{"formula": "4H-silicon carbide", "case": "Mg on the Si site paired with Al on the Si site (MgSi–AlSi), 4H polytype, charge -1, spin 1, on the hexagonal site of Si and the quasi-cubic site of Si, about Cs symmetry, nucleus: Si with 4 C at 1.82 to 1.90 Å, 1.82 Å from the atom with the most spin, mean of 2 alike", "xc": "DD-PBE0 on HSE06 geometries", "net unpaired spin inside the atomic Voronoi polyhedron [electrons]": 0.007}
{"formula": "OH-bearing amorphous InGaZnO4 in reconstructed form, with HCl added at 3.4 per nm²", "case": "recoil ejection of Cl from the surface, kick along the outward normal to the Cl atom, which has 1 Cl-Zn bond to the surface and is outermost, 1.16 nm² cell at 0 K, one trajectory after a recoil of 5.656 eV", "xc": "r²SCAN molecular dynamics", "remark": "the fragment may still share charge with the slab where its flight was stopped; a learned potential made the glass", "ΔPE at 10.3 fs [eV]": 0.46, "ΔPE at 19.3 fs [eV]": 1.15, "ΔPE at 29.8 fs [eV]": 1.89, "ΔPE at 41.8 fs [eV]": 2.54, "ΔPE at 56.8 fs [eV]": 3.12, "ΔPE at 71.8 fs [eV]": 3.52}
{"formula": "silicon (Si)", "case": "substitutional S dopant paired with a substitutional As dopant (SSi–AsSi), in its lowest form at each charge", "xc": "DD-r²SCAN", "lowest eigenvalue of the elastic dipole tensor in charge state 0 (positive for lattice expansion) [eV]": -2.6, "intermediate eigenvalue of the elastic dipole tensor in charge state 0 (positive for lattice expansion) [eV]": -2.6, "elastic dipole tensor, max. principal value (q = 0, > 0 for expansion) [eV]": 9.4}
{"formula": "gas-phase ligand exchange between Nb(CH3)3Cl2 and Zn(C2H5)2 to form Nb(C2H5)(CH3)2Cl2 and Zn(C2H5)(CH3)", "xc": "transition-state theory with Eckart tunneling on ωB97M-V//ωB97X-D3(BJ)", "remark": "not checked against measurements; a lower saddle may exist", "log10 of the per-collision reaction probability at 100 °C in the high-pressure limit": -10.3, "log10 of the per-collision reaction probability at 200 °C in the high-pressure limit": -9.6, "log10 of the per-collision reaction probability at 300 °C in the high-pressure limit": -9.1, "log10 of the per-collision reaction probability at 400 °C in the high-pressure limit": -8.8}